Simulation summary

When a layer of atomic O on the Cu(111) surface (O coverage of 5.9 atoms/nm²) is calculated with BEEF-vdW on rescaled rev-vdW-DF2 geometries (remark: the same calculation in rev-vdW-DF2 missed its lab check on pure metals), the mean adsorption energy per O atom (O taken from gaseous H2O minus H2, negative if exothermic) is 0.86 eV.